Simulation summary

crystal & space group & functional & result \\
\hline
monoclinic CaSc2In3 & P2/m, no. 10 & DFT (PBEsol) & D(E) averaged from about 0.4 eV below to about 0.4 eV above EF 0.803 states/eV per atom; largest normal-mode wavenumber at the simulation cell's Brillouin-zone center 227.1 1/cm \\
rhombohedral MnRu2Al & R-3m, no. 166 & DFT (PBEsol) & D(E) averaged from about 0.4 eV below to about 0.4 eV above EF 0.446 states/eV per atom; largest normal-mode wavenumber at the simulation cell's Brillouin-zone center 355.7 1/cm; largest local magnetic moment (spin contribution) 2.460 μB \\